Task: estimate the r²SCAN result for PtVMn4C2 in Immm.
Answer: density 10.15 g/cc, average nearest-neighbor distance 2.089 Å, unit-cell edge length a 2.693 Å, unit-cell edge length b 5.303 Å, lattice parameter c 11.22 Å and average distance between V and its 2 nearest neighbours 2.312 Å

Q: What does mTASK give for Al3Ru4Mo in P4/mmm?
A: The DOS near EF (about ±0.4 eV) is 0.344 states/eV per atom.

Task: estimate the LAK result for Mo3CrC2 in Fmm2.
Answer: DOS near EF (about ±0.4 eV) 0.633 states/eV per atom

Task: estimate the r²SCAN result for the (10-10) face of Mo4W2Nb3 in P-3m1 (film thickness 7.8 Å).
Answer: DOS near EF (about ±0.2 eV) 0.843 states/eV per atom